Computed values

formula  symmetry  case  theory  remark  result
MnPdO4  C2/m, no. 12  2D form, 2 ML  HSE06 hybrid DFT  not the ground state  electron effective mass 0.72 m_e
FrCsTeCl6  F-43m, no. 216  -  PET-MAD-S 1.6 (machine-learned potential)  -  formation energy -1.56 eV/atom
Al2Si2TeSe  P2/m  -  r²SCAN+rVV10  -  density 3.457 g/cm³; mean distance to the nearest neighbour 2.447 Å; lattice constant a 6.734 Å; lattice constant b 3.903 Å; lattice constant c 11.84 Å; β of the conventional cell 102.1 °
La2PdZn(110) surface  P2_1/m, no. 11  d_slab = 10.6 Å  HSE06 hybrid DFT  -  work function 3.72 eV
Mg2CdY3Au2Ag  Amm2, no. 38  -  r2SCAN meta-GGA  -  formation energy -0.63 eV/atom
MgScGa  P63/mmc  (10-10) surface, 4.1 Å film  DFT (PBEsol)  -  surface energy 1.61 J/m2
D1a WNi4(101) surface  -  d_slab = 11.9 Å  HISS  -  density of states within about 0.2 eV of the Fermi level 0.438 states/eV per atom
Lu2ZrO5  -  (001) thin film, around 11 Å in thickness, indices relative to the ordered structure's axes, outermost Lu exchanged for Y  HSE06 hybrid DFT  -  electron affinity 1.04 eV
Sc4SiSe3(100) surface  I4/mmm, no. 139  d_slab = 5.4 Å  DFT (PBEsol)  -  surface energy 0.66 J/m2
BaCaBiBr  R-3m, no. 166  neutral v(Bi), simulation box of 32 atoms  r2SCAN meta-GGA  -  net spin moment of the cell 1 μB; largest spin moment on one atom 0.053 μB
Mn4FeNi5  C2/m  (110) surface, 7.7 Å film  DFT (PBEsol)  -  magnetic moment 2.12 μB/atom
MgPd2Ga(110) surface  Fm-3m, no. 225  d_slab = 4.4 Å  BLYP  -  density of states within about 0.2 eV of the Fermi level 0.443 states/eV per atom
AcCN2F  P2_1/m, no. 11  neutral v(F), 40-atom simulation cell, with respect to the elemental phases  HSE06 hybrid DFT  -  formation energy 6.34 eV
Ir2Rh(100) surface  I4/mmm, no. 139  d_slab = 5.4 Å  DFT-LDA  -  computed band gap 0.00 eV
Sr2ScBiO6(11-20) surface  R-3, no. 148  d_slab = 8.7 Å  HSEsol  -  ionization potential 6.91 eV
Nb8Ir  I4/mmm  (110) surface, 20.5 Å film  HSE06 hybrid DFT  -  computed band gap 0.00 eV
Rb2GeClI3  Immm, no. 71  -  HSE06 hybrid DFT  -  volume 41.6 Å³/atom
SiSn  Pnnm  (010) surface, 12.7 Å film, hydrogen-capped  r2SCAN meta-GGA  -  electron affinity 3.48 eV
Mg2Rh2Zn  P4/mbm, no. 127  neutral Mg(i), 40-atom simulation cell, with respect to the elemental phases  DFT-LDA  doubtful: it includes the strain energy of another functional's geometry  formation energy -0.55 eV
Cu3Sn  -  (001) thin film, roughly 10 angstroms thick  r2SCAN meta-GGA  -  density of states within about 0.2 eV of the Fermi level 0.374 states/eV per atom
Ga2AlP3  Cc  neutral Al-on-Ga antisite (site 1 of 2), 48-atom cell, from the pure elements  rSCAN  doubtful: it includes the strain energy of another functional's geometry  formation energy -0.52 eV
Y2FeGa6  -  (111) thin film, around 15 Å in thickness, indices relative to the ordered structure's axes, outermost Ga exchanged for In  SOGGA  -  density of states within about 0.2 eV of the Fermi level 0.496 states/eV per atom; spin polarisation near the Fermi level -38.91 %; largest spin moment on one atom 2.134 μB
Mg2NiSi(11-20) surface  P6_3/mmc, no. 194  d_slab = 4.1 Å  DFT-LDA  -  density of states within about 0.2 eV of the Fermi level 0.506 states/eV per atom
Sr3Al2As4  C2/c, no. 15  -  HSE06 hybrid DFT  -  computed band gap 1.80 eV
ZnAl2Se4 (zinc aluminum selenide)  P-42m, no. 111  neutral Al(i), 56-atom simulation cell, with respect to the elemental phases  HSE06 hybrid DFT  doubtful: it includes the strain energy of another functional's geometry  formation energy 3.46 eV
PdNi3GeSi3  R3  Ag substituting for Pd, 1 in 4  r2SCAN meta-GGA  -  lattice constant a 6.459 Å; lattice constant c 8.308 Å; mean distance from the doped site to its 13 nearest neighbours 2.717 Å; change in volume per atom 1.356 %
Nb5Mo4Cu  P4/mmm  (101) surface, 9.4 Å film  HSE06 hybrid DFT  -  computed band gap 0.00 eV
SmNi2Ge2(100) surface  I4/mmm, no. 139  d_slab = 4.1 Å  HSE06 hybrid DFT  -  magnetic moment 1.22 μB/atom
Ti2Ni2Ga  P4/mbm  -  rMS-RPBEl  -  density of states within about 0.4 eV of the Fermi level 0.612 states/eV per atom
MnP-type vanadium monosulfide(110) surface  -  d_slab = 8.3 Å  TM  -  density of states within about 0.2 eV of the Fermi level 0.758 states/eV per atom
Nb3V  Fm-3m  -  DFT (PBEsol)  without LO-TO splitting  highest zone-center phonon 233 cm-1
InSn3Bi(100) surface  P2_1/m, no. 11  d_slab = 7.7 Å  HSE12s+SOC  -  work function 3.80 eV